[DD-RSH-CAM] CuAu-ordered GaAlAs2 [P-4m2], Rh on Ga's site, an ordered alloy: E_ZPL (electron capture, initial charge 0) = 1.29 eV, d_FC (electron capture, initial charge state 0) = 0.17 eV, average phonon energy for electron capture in charge state 0 = 30 meV, lower bound on the electron–phonon coupling strength (Huang–Rhys S) for electron capture at defect charge 0 = 5.7, classical barrier for nonradiative electron capture in the 0 charge state = 1.85 eV, free-to-bound emission peak (radiative electron capture, initial q = 0) = 1.12 eV
[transition-state theory on rev-vdW-DF2//r2SCAN+rVV10] clean TiN(100) surface, reaction [C4H10O3Si]H* + Ru(EtCp)2 → [C4H10O3Si]Ru(EtCp)* + EtCpH (Ru(EtCp)2 = bis(ethylcyclopentadienyl)ruthenium) at a full inhibitor layer of butyltrihydroxysilane (bound by Si(nBu)(OH)3 → SiC4H11O3* + ½ H2; 5.6 per nm²), 1.78 nm² periodic slab, gas held at 10 Pa (remark: not checked against measurements; from a constrained structure, not a true saddle; its electronic state is in doubt; with estimated vibrations): Arrhenius activation energy of the surface reaction starting from the adsorbed state at 250 °C = 8.76 eV, base-10 logarithm of the unimolecular rate constant from the adsorbed state in s⁻¹ at 250 °C = -70.9
[B2GP-PLYP-D3(BJ)//ωB97X-D3(BJ)] gaseous PO⁻, triplet, anion of: phosphorus monoxide (remark: the singlet is spin-contaminated, so the true gap is probably about twice this): ΔE(triplet → singlet) excluding zero-point energy = 0.25 eV
[r2SCAN with a full core hole] non-crystalline Ga₂O₃, O atom (neighbours Ga at 1.84 Å (which has 4 O), Ga at 1.90 Å (5 O), Ga at 1.91 Å (3 O); 3.06 Å from the defect) at an O vacancy (charge 0; the missing O was bonded to 3 Ga; nearest metals Ga at 1.5 Å, Ga at 1.7 Å, Ga at 2.2 Å, Ga at 3.3 Å and Ga at 3.5 Å), convolved with a 1 eV broadening function, energies calibrated on the observed peak of ZnO (remark: such values missed their lab check; a learned potential made the glass): O K-edge absorption onset at a cross section of 0.25 Mb = 532.78 eV, E_centroid (O K-edge XAS, 528–548 eV) = 539.08 eV, O K-edge NEXAFS peak position (1st of 4) = 534.7 eV, absorption peak position E_peak at the O K edge (peak 2 of 4) = 538.6 eV, position of the 3rd of 4 oxygen K-edge X-ray absorption peaks = 543.4 eV, O K-edge XAS peak position (4th of 4 peaks) = 546.9 eV